Calculated properties

the reaction CNC(CH3)NC* → CNC(CH2)NC* + H* on Co/Si-terminated CoSi(100) by harmonic transition-state theory on rev-vdW-DF2 (remark: this method missed its lab check on barriers) -> log₁₀ of the forward rate constant kf (s⁻¹) at 200 °C 2.8, log₁₀ of the forward rate constant kf (s⁻¹) at 300 °C 4.4, log₁₀ of the forward rate constant kf (s⁻¹) at 400 °C 5.5, log10 of the site-normalized backward rate constant in s⁻¹ at unit coverages, 300 °C 6.0
CH3CH2CH2CH2(ads) → CH3CH2CHCH2(ads) + H(ads) on the Ru(10-15) surface by harmonic transition-state theory on optB88-vdW//rev-vdW-DF2 (remark: the same calculation in rev-vdW-DF2 missed its lab check on barriers) -> log₁₀ of the forward rate constant kf (s⁻¹) at 200 °C 12.8, log₁₀ of the forward rate constant kf (s⁻¹) at 300 °C 12.9, log₁₀ of the forward rate constant kf (s⁻¹) at 400 °C 13.0, log10 of the site-normalized backward rate constant in s⁻¹ at unit coverages, 300 °C 6.9
SiHCl(a) → SiCl(a) + H(a) on NiSi(111)-Ni/Si by harmonic transition-state theory on optB88-vdW//rev-vdW-DF2 (remark: the same calculation in rev-vdW-DF2 missed its lab check on barriers; the saddle is mainly another motion than the bond's breaking) -> log₁₀ of the forward rate constant kf (s⁻¹) at 200 °C 9.2, log₁₀ of the forward rate constant kf (s⁻¹) at 300 °C 9.8, log₁₀ of the forward rate constant kf (s⁻¹) at 400 °C 10.2, log10 of the site-normalized backward rate constant in s⁻¹ at unit coverages, 300 °C 3.5
surface step CH3NCCH2(ads) → CH3N(ads) + CH2C(ads) on CsCl-structured RuSi(110) with mixed Ru/Si termination by harmonic transition-state theory on r²SCAN+rVV10//rev-vdW-DF2 (remark: the same calculation in rev-vdW-DF2 missed its lab check on barriers) -> log₁₀ of the forward rate constant kf (s⁻¹) at 200 °C 3.1, log₁₀ of the forward rate constant kf (s⁻¹) at 300 °C 5.0, log₁₀ of the forward rate constant kf (s⁻¹) at 400 °C 6.3, log10 of the site-normalized backward rate constant in s⁻¹ at unit coverages, 300 °C 0.0, common logarithm of the reaction probability per molecule striking the surface from the gas at 300 °C 0.0
reaction Ta(NH)* → Ta* + NH* on N-terminated ε-TaN(10-11) by harmonic transition-state theory on optB88-vdW//rev-vdW-DF2 (remark: the same calculation in rev-vdW-DF2 missed its lab check on barriers; the saddle has no imaginary mode on a rigid slab; the barrier may be far too high, as the path may not begin at the reactant's lowest pose) -> log₁₀ of the forward rate constant kf (s⁻¹) at 200 °C 1.2, log₁₀ of the forward rate constant kf (s⁻¹) at 300 °C 3.2, log₁₀ of the forward rate constant kf (s⁻¹) at 400 °C 4.7, log10 of the site-normalized backward rate constant in s⁻¹ at unit coverages, 300 °C 7.9
reaction dmap* + H2O* → Hdmap* + OH* on Cu(111), Hdmap: 1-dimethylamino-2-propanol, dmap: 1-dimethylamino-2-propoxide by harmonic transition-state theory on rev-vdW-DF2 (remark: this method missed its lab check on barriers) -> log10(kf/s⁻¹) at 200 °C, per site at unit coverages 9.1, log10(kf/s⁻¹) at 300 °C, per site at unit coverages 9.4, log10(kf/s⁻¹) at 400 °C, per site at unit coverages 9.6, log10 of the site-normalized backward rate constant in s⁻¹ at unit coverages, 300 °C 12.6
the reaction SiHCl* → SiCl* + H* on Rh(111) by harmonic transition-state theory on RPBE//rev-vdW-DF2 (remark: the saddle is mainly another motion than the bond's breaking) -> log₁₀ of the forward rate constant kf (s⁻¹) at 200 °C 12.4, log₁₀ of the forward rate constant kf (s⁻¹) at 300 °C 12.4, log₁₀ of the forward rate constant kf (s⁻¹) at 400 °C 12.5, log10 of the site-normalized backward rate constant in s⁻¹ at unit coverages, 300 °C 5.0
Si3H8* → SiH3SiH2SiH2* + H* on the Si-terminated NbSi2(10-12) surface by harmonic transition-state theory on r²SCAN+rVV10//rev-vdW-DF2 (remark: the same calculation in rev-vdW-DF2 missed its lab check on barriers; it probably has a faster way to split) -> log₁₀ of the forward rate constant kf (s⁻¹) at 200 °C 12.8, log₁₀ of the forward rate constant kf (s⁻¹) at 300 °C 12.9, log₁₀ of the forward rate constant kf (s⁻¹) at 400 °C 12.9, log10 of the site-normalized backward rate constant in s⁻¹ at unit coverages, 300 °C 5.5, common logarithm of the reaction probability per molecule striking the surface from the gas at 300 °C 0.0
reaction chd* → cyclo[CH2CHCHCHCHCH]* + H* on Mo(110) precovered with 10.7 H per nm², 1.12 nm² cell, chd: 1,3-cyclohexadiene by harmonic transition-state theory on r²SCAN+rVV10//rev-vdW-DF2 (remark: the same calculation in rev-vdW-DF2 missed its lab check on clean surfaces' barriers; may be too fast, as any rise to the separated fragments isn't counted) -> log₁₀ of the forward rate constant kf (s⁻¹) at 200 °C 11.6, log₁₀ of the forward rate constant kf (s⁻¹) at 300 °C 11.9, log₁₀ of the forward rate constant kf (s⁻¹) at 400 °C 12.0
CH2C(ads) → CHC(ads) + H(ads) on the W(110) surface by harmonic transition-state theory on r²SCAN+rVV10//rev-vdW-DF2 (remark: the same calculation in rev-vdW-DF2 missed its lab check on barriers) -> log₁₀ of the forward rate constant kf (s⁻¹) at 200 °C 12.0, log₁₀ of the forward rate constant kf (s⁻¹) at 300 °C 12.1, log₁₀ of the forward rate constant kf (s⁻¹) at 400 °C 12.2, log10 of the site-normalized backward rate constant in s⁻¹ at unit coverages, 300 °C 0.1
surface reaction AlCl4* → AlCl3* + Cl* on the Al-terminated γ-TiAl(110) surface by harmonic transition-state theory on r²SCAN+rVV10//rev-vdW-DF2 (remark: the same calculation in rev-vdW-DF2 missed its lab check on barriers; the slab's lower magnetic state isn't used) -> log₁₀ of the forward rate constant kf (s⁻¹) at 200 °C 12.0, log₁₀ of the forward rate constant kf (s⁻¹) at 300 °C 12.1, log₁₀ of the forward rate constant kf (s⁻¹) at 400 °C 12.1, log10 of the site-normalized backward rate constant in s⁻¹ at unit coverages, 300 °C 9.4
reaction Ni(tmeda)Cl2* + Si* → Ni(tmeda)Cl* + SiCl* on Si-terminated NiSi2(111), tmeda: tetramethylethylenediamine by harmonic transition-state theory on rev-vdW-DF2 (remark: this method missed its lab check on barriers; further bonds break past the saddle) -> log10(kf/s⁻¹) at 200 °C, per site at unit coverages 5.1, log10(kf/s⁻¹) at 300 °C, per site at unit coverages 6.5, log10(kf/s⁻¹) at 400 °C, per site at unit coverages 7.4, log10 of the site-normalized backward rate constant in s⁻¹ at unit coverages, 300 °C -4.2
the reaction NBN* → BN* + N* on Ir(111) by harmonic transition-state theory on RPBE//rev-vdW-DF2 -> log₁₀ of the forward rate constant kf (s⁻¹) at 200 °C 2.7, log₁₀ of the forward rate constant kf (s⁻¹) at 300 °C 4.5, log₁₀ of the forward rate constant kf (s⁻¹) at 400 °C 5.7, log10 of the site-normalized backward rate constant in s⁻¹ at unit coverages, 300 °C 1.2
reaction Al(Me-amd)(CH3)2* → Al(Me-amd)(CH3)* + CH3* on Ni(111), Me-amd: N,N'-dimethylacetamidinate by harmonic transition-state theory on r²SCAN+rVV10//rev-vdW-DF2 (remark: the same calculation in rev-vdW-DF2 missed its lab check on barriers) -> log₁₀ of the forward rate constant kf (s⁻¹) at 200 °C 12.6, log₁₀ of the forward rate constant kf (s⁻¹) at 300 °C 12.6, log₁₀ of the forward rate constant kf (s⁻¹) at 400 °C 12.6, log10 of the site-normalized backward rate constant in s⁻¹ at unit coverages, 300 °C 8.8, common logarithm of the reaction probability per molecule striking the surface from the gas at 300 °C 0.0
the reaction RuCl2(CO)3* + AlCl3* → RuCl(CO)3* + AlCl4* on Al-terminated RuAl(100) by harmonic transition-state theory on r²SCAN+rVV10//rev-vdW-DF2 (remark: the same calculation in rev-vdW-DF2 missed its lab check on barriers; only an estimate, as no saddle converged) -> log10(kf/s⁻¹) at 200 °C, per site at unit coverages 9.5, log10(kf/s⁻¹) at 300 °C, per site at unit coverages 10.0, log10(kf/s⁻¹) at 400 °C, per site at unit coverages 10.3, log10 of the site-normalized backward rate constant in s⁻¹ at unit coverages, 300 °C 4.1
reaction AlCpCl* → AlCl* + (Cp)* on Al-terminated θ-CuAl2(001) by harmonic transition-state theory on r²SCAN+rVV10//rev-vdW-DF2 (remark: the same calculation in rev-vdW-DF2 missed its lab check on barriers; no saddle was found on the path) -> log₁₀ of the forward rate constant kf (s⁻¹) at 200 °C 10.1, log₁₀ of the forward rate constant kf (s⁻¹) at 300 °C 10.5, log₁₀ of the forward rate constant kf (s⁻¹) at 400 °C 10.7, log10 of the site-normalized backward rate constant in s⁻¹ at unit coverages, 300 °C 11.7
surface reaction SiClOH_ads → OH_ads + SiCl_ads on Mo5Si3(110), Si termination by harmonic transition-state theory on r²SCAN+rVV10//rev-vdW-DF2 (remark: the same calculation in rev-vdW-DF2 missed its lab check on barriers) -> log₁₀ of the forward rate constant kf (s⁻¹) at 200 °C 2.5, log₁₀ of the forward rate constant kf (s⁻¹) at 300 °C 4.3, log₁₀ of the forward rate constant kf (s⁻¹) at 400 °C 5.5, log10 of the site-normalized backward rate constant in s⁻¹ at unit coverages, 300 °C 6.4
reaction AlH(iPr-amd)* → Al(iPr-amd)* + H* on Al/Co-terminated CoAl(110), iPr-amd: N,N'-diisopropylacetamidinate by harmonic transition-state theory on r²SCAN+rVV10//rev-vdW-DF2 (remark: the same calculation in rev-vdW-DF2 missed its lab check on barriers; the program warned about an electronic state; the slab's lower magnetic state isn't used) -> log₁₀ of the forward rate constant kf (s⁻¹) at 200 °C 13.0, log₁₀ of the forward rate constant kf (s⁻¹) at 300 °C 13.1, log₁₀ of the forward rate constant kf (s⁻¹) at 400 °C 13.1, log10 of the site-normalized backward rate constant in s⁻¹ at unit coverages, 300 °C 12.5
surface reaction SiCl2F2* → SiClF2* + Cl* on the Si-terminated MnP-type RhSi(011) surface (axes b < a < c) by harmonic transition-state theory on rev-vdW-DF2 (remark: this method missed its lab check on barriers) -> log₁₀ of the forward rate constant kf (s⁻¹) at 200 °C 4.7, log₁₀ of the forward rate constant kf (s⁻¹) at 300 °C 6.1, log₁₀ of the forward rate constant kf (s⁻¹) at 400 °C 7.0, log10 of the site-normalized backward rate constant in s⁻¹ at unit coverages, 300 °C -5.4, common logarithm of the reaction probability per molecule striking the surface from the gas at 300 °C -7.1
reaction Rh(Me-amd)(CO)* → Rh(Me-amd)* + CO* on Al/Rh-terminated RhAl(110), Me-amd: N,N'-dimethylacetamidinate by harmonic transition-state theory on rev-vdW-DF2 (remark: this method missed its lab check on barriers) -> log₁₀ of the forward rate constant kf (s⁻¹) at 200 °C 4.3, log₁₀ of the forward rate constant kf (s⁻¹) at 300 °C 5.8, log₁₀ of the forward rate constant kf (s⁻¹) at 400 °C 6.9, log10 of the site-normalized backward rate constant in s⁻¹ at unit coverages, 300 °C 10.6
the reaction SiI* + H* → HI* + Si* on Si-terminated tetragonal MoSi2(112) precovered with 7.3 Si per nm², 1.24 nm² cell by harmonic transition-state theory on r²SCAN+rVV10//rev-vdW-DF2 (remark: the same calculation in rev-vdW-DF2 missed its lab check on clean surfaces' barriers; the surface itself rearranges; the layer rearranges into a lower form than its reference; an adsorbed state may be short-lived; the search may have missed a lower arrangement of the layer; only an estimate, as no saddle converged) -> log10(kf/s⁻¹) at 200 °C, per site at unit coverages -13.4, log10(kf/s⁻¹) at 300 °C, per site at unit coverages -9.0, log10(kf/s⁻¹) at 400 °C, per site at unit coverages -5.9
the reaction AlH2(N(CH3)2)* → AlH2* + N(CH3)2* on Al/Ni-terminated NiAl(110) by harmonic transition-state theory on optB88-vdW//rev-vdW-DF2 (remark: the same calculation in rev-vdW-DF2 missed its lab check on barriers) -> log₁₀ of the forward rate constant kf (s⁻¹) at 200 °C 1.5, log₁₀ of the forward rate constant kf (s⁻¹) at 300 °C 3.5, log₁₀ of the forward rate constant kf (s⁻¹) at 400 °C 4.8, log10 of the site-normalized backward rate constant in s⁻¹ at unit coverages, 300 °C 10.1, common logarithm of the reaction probability per molecule striking the surface from the gas at 300 °C 0.0
dissociation of adsorbed SiBr3N(CH3)2 into SiBr2N(CH3)2* and Br* on Si-terminated t-WSi2(112) (tetragonal) by harmonic transition-state theory on r²SCAN+rVV10//rev-vdW-DF2 (remark: the same calculation in rev-vdW-DF2 missed its lab check on barriers) -> log₁₀ of the forward rate constant kf (s⁻¹) at 200 °C 6.3, log₁₀ of the forward rate constant kf (s⁻¹) at 300 °C 7.4, log₁₀ of the forward rate constant kf (s⁻¹) at 400 °C 8.2, log10 of the site-normalized backward rate constant in s⁻¹ at unit coverages, 300 °C -8.1, common logarithm of the reaction probability per molecule striking the surface from the gas at 300 °C -2.2
SiF* + H* → HF* + Si* step on the Si-terminated (111) facet of CoSi2 by harmonic transition-state theory on optB88-vdW//rev-vdW-DF2 (remark: the same calculation in rev-vdW-DF2 missed its lab check on barriers) -> log10(kf/s⁻¹) at 200 °C, per site at unit coverages -7.8, log10(kf/s⁻¹) at 300 °C, per site at unit coverages -4.1, log10(kf/s⁻¹) at 400 °C, per site at unit coverages -1.4, log10 of the site-normalized backward rate constant in s⁻¹ at unit coverages, 300 °C 7.8